DFT-PBE run on In7P6As in Imm2, orthorhombic, -0.5% uniaxial deformation along [001] finished: a = 4.243 Å, b = 29.69 Å, unit-cell edge length c = 5.952 Å, mass density = 4.716 g/cm³, mean NN distance = 2.583 Å, shortest center-to-vertex distance in the P coordination polyhedron = 2.574 Å
RPBE run on AlMn3C in Pm-3m, cubic, external pressure of 5 GPa finished: density of states within about 0.2 eV of the Fermi energy = 0.775 states/eV per atom, degree of spin polarisation around EF = -41.93 %, largest atomic spin magnetic moment = 1.380 μB; vs experiment: AlMn3C (perovskite type, Pm-3m) at ambient pressure: ordered moment 1.25 μB (for Mn)
SevenNet-l3i5 (machine-learned potential) run on Al3Cu in R-3m, rhombohedral finished: volume per atom = 15.0 Å3/atom
DFT-PBEsol run on 1T-PdTe2, (0001) plane strained biaxially by +3.6%, remaining dimensions unchanged finished: density of states within about 0.2 eV of the Fermi energy = 0.480 states/eV per atom, average band velocity magnitude at EF = 6.181 10⁵ m/s, strain energy = 31.89 meV atom⁻¹, average in-plane normal stress (+ tensile, − compressive) = 5.520 GPa